Simulation summary

We ran LDA on KLaTi2O6 in P4/mmm and found that its atomic volume is 11 Å³ per atom.